Simulation summary

Calculations on BiMn2SbO6 [R3] with DFT (PBE) yield a lattice parameter a of 5.598 angstrom, a lattice constant c of 14.10 angstrom, a theoretical density of 6.987 g/cm^3 and a mean NN distance of 2.034 angstrom.
With DFT (PBEsol), we obtain for B6N5P [R3] (-2.4% biaxial strain in the (0001) plane) a lattice parameter a of 4.507 angstrom, a lattice constant c of 13.31 angstrom, a theoretical density of 3.529 g/cm^3, a mean NN distance of 1.579 angstrom, a distance from phosphorus to the closest atom in its first coordination shell of 1.792 angstrom and a longest P–neighbour distance in the first coordination sphere of 1.814 angstrom.